* Ta₃Be₂SiC (#227), treated as non-magnetic: DFT (r2SCAN) crystallographic density Dx 11.26 g/cm³, atomisation energy per atom 6.68 eV atom⁻¹, density of states at the Fermi energy 0.329 per eV per atom